DFT results

Calculations on silver telluride (AgTe) in F-43m, no. 216 with PET-OMat-S (machine-learned potential) yield a formation energy of 0.04 eV per atom.